Simulation summary

NO on Cp-precovered Ru(0001) (1.9 Cp/nm²) (1.59 nm² surface supercell) was studied in rev-vdW-DF2 (remark: this method missed its lab check on clean surfaces; the clean surface's cell may differ in width), where its E$_{ads}$ − E$_{ads}$(clean surface), positive if weaker equals -0.14 eV.